When the reaction Ru(EtCp)(dmpd)* → Ru(cyclo[C(CHCH3)CHCHCHCH])(dmpd)* + H* on Ru(10-11) (dmpd: 2,4-dimethylpentadienyl) is calculated with rev-vdW-DF2, the r(C···H) of the scissile bond in the transition structure is 1.47 Å, the magnitude of the TS imaginary frequency with the slab atoms held fixed is 761 cm-1, the net Bader charge of the adsorbate at the transition state is -0.31 e and the ZPE correction to Ea,fwd is -0.14 eV.